Compound & Symmetry & Functional & Remark & Highest-frequency Γ mode without LO–TO splitting [cm-1] \\
\hline
LaNiRuSn$_2$ & P4/nmm & PET-OMat-S (machine-learned potential) & without LO-TO splitting & 222 \\